DFT results

* SnCdMgGeO6 (R3), -2% uniaxial strain along [1-100]: r2SCAN hole mass (harmonic mean over directions) 1.885 m_e